Simulation summary

We ran LDA on TiBi (space group P2₁3) (remark: doubtful: it includes the strain energy of another functional's geometry) and found that its E_f is -0.20 eV atom⁻¹. We ran r2SCAN+rVV10 on a neutral O interstitial defect in CaY₂In₉ (space group P4/mmm) (supercell size: 24 atoms) and found that its DOS near EF (about ±0.4 eV) is 0.382 states/eV per atom. We ran GGA-PBEsol on the (110) surface of Ti2TaBi (space group P4/mmm) (7.4 Å film) and found that its specific surface energy is 1.43 J m-2. When a neutral Rh-on-Ga antisite defect in RhPdZnGa (space group P4mm) (32-atom host supercell, chemical potentials taken from the elemental phases) is calculated with PET-MAD-S 1.6 (machine-learned potential), the E_form is 1.76 eV. When Fe₂Pd₃Ni(100) (space group C2/m) (7.9 Å thin film) is calculated with HSE, the vacuum work function is 4.14 eV. When strontium arsenide(010) (space group Immm) (11.9 Å thin film) is calculated with GGA-PBEsol, the ionization energy is 3.04 eV. When barium monosilicide (space group Pnma) is calculated with r²SCAN, the DOS near EF (about ±0.2 eV) is 0.203 states/eV per atom. When a neutral Ba vacancy (next to 8 Au and 4 Ge) in Ba2Au3Ge (space group Pmm2) (24-atom cell) is calculated with GGA-PBEsol, the DOS near EF (about ±0.4 eV) is 0.459 states/eV per atom. When a Pt substitutional on Ni (4-fold site) in Ni₅B₃ (space group Fmmm) (1-in-20 replacement) is calculated with BEEF-vdW (remark: doubtful: it includes the strain energy of another functional's geometry), the energy of substitution is 1.16 eV. When Zr₆CN₄O (space group C2) is calculated with r²SCAN, the mean atomic volume is 12.3 A^3/atom. When Fe₂Al(001) (space group I4₁/amd) (5.6 Å thin film) is calculated with HSE (remark: doubtful: it includes the strain energy of another functional's geometry), the specific surface energy is 1.79 J m-2. When a Cu substitutional on Ca in brownmillerite-type dicalcium aluminate (1-in-8 replacement) is calculated with r²SCAN, the total spin moment per cell is 1 μ_B and the highest spin moment of any atom is 0.658 μ_B. When the (110) surface of BaCuSn (space group C2/m) (16.6 Å film) is calculated with HSE, the calculated band gap Eg is 0.00 eV. When Se substituting for S (next to 1 Zn) in Zn2In2S5 (space group R3m) (1 in 20) is calculated with HSE06+D3(BJ) (remark: doubtful: it includes the strain energy of another functional's geometry), the energy of substitution is 0.38 eV. We ran HISS on CaMnFeSi2 (space group I-4m2) and found that its net magnetization is 1.22 μB/atom. When SbVO₄(001) (space group P2₁/c) (7.7 Å thin film) is calculated with GGA-PBEsol (remark: not the ground state), the vacuum work function is 5.01 eV. We ran HSEsol on a neutral Ti vacancy (site 3 of 4) in ZrNbTi₆Si₈ (space group P2/m) (supercell size: 32 atoms) and found that its DOS near EF (about ±0.4 eV) is 0.433 states/eV per atom. When a neutral Mg vacancy (site 1 of 2) in Mg₂CdZn₃O₆ (space group Pm) (supercell size: 24 atoms) is calculated with DD-RSH-CAM, the calculated electronic gap between occupied and empty levels is 1.580 eV, the total spin moment per cell is 2 μ_B and the highest spin moment of any atom is 0.815 μ_B. We ran GGA-PBEsol on the (10-10) surface of CoNi3 (space group R-3m) (6.4 Å film) and found that its DOS near EF (about ±0.2 eV) is 1.470 states/eV per atom, its DOS spin polarization near EF is -78.30 % and its highest spin moment of any atom is 1.899 μ_B. We ran PBEsol+DMFT on Ti₂Pd₂Sn(0001) (space group R3̄m) (14.2 Å thin film) and found that its largest lasting magnetic moment of any d shell in the paramagnetic regime is 0.509 μ_B, its max. d-shell μ_inst is 1.705 μ_B and its mass enhancement m*/m is 1.379. We ran rSCAN on Ta3Sn (space group Pm-3n) and found that its DOS near EF (about ±0.4 eV) is 0.970 states/eV per atom. We ran optPBE-vdW on strontium telluride(112̄0) (space group P6₃/mmc) (11.5 Å thin film) (remark: doubtful: it includes the strain energy of another functional's geometry) and found that its specific surface energy is 0.66 J m-2. When Li substituting for Cu in CoNiCuAl2 (space group P3m1) (1 in 6) is calculated with r²SCAN, the energy of substitution is 0.36 eV. When an In substitutional on Sn in RbCrSnSe₄ (space group Pm) (1-in-4 replacement) is calculated with HSE, the calculated largest Eg near the Fermi energy is 0.360 eV, the calculated electronic gap between occupied and empty levels is 0.000 eV, the total spin moment per cell is 11 μ_B and the highest spin moment of any atom is 3.153 μ_B. When Al substituting for Ga in Zr5Ga3 (space group P63/mcm) (16.7% Al) is calculated with rMGGAC, the DOS near EF (about ±0.4 eV) is 0.773 states/eV per atom. When SC16 GaAs (space group Pa-3) is calculated with mBEEF (remark: doubtful: the cell isn't fully relaxed), the calculated electronic gap between occupied and empty levels is 0.000 eV. We ran PET-OMat-S (machine-learned potential) on a Ga substitutional on Mn in CsLiMnTe₂ (space group I4̄m2) (1-in-5 replacement) (remark: not the ground state) and found that its energy of substitution is 0.08 eV. We ran r2SCAN+SOC on a Bi substitutional on Sb in Hf₂GeSb (space group R3m) (1-in-13 replacement) (remark: doubtful: it includes the strain energy of another functional's geometry) and found that its energy of substitution is 0.81 eV. When a neutral Ti vacancy (site 1 of 4) in ordered TiPtGe₀.₇₅Si₀.₂₅ (space group Cm) (supercell size: 36 atoms) is calculated with HSE, the calculated largest Eg near the Fermi energy is 0.957 eV and the calculated electronic gap between occupied and empty levels is 0.176 eV. When the (11-20) surface of FrK2H3 (space group P-3m1) (6.2 Å film) is calculated with HSE, the specific surface energy is 0.24 J m-2. When ordered Zn₀.₅Cd₀.₅S (space group Pm) is calculated with HSE, the E_f is -0.83 eV atom⁻¹. When Ba₂Hf₃O₈ (space group C2/m) is calculated with r²SCAN, the me* is 0.72 m0.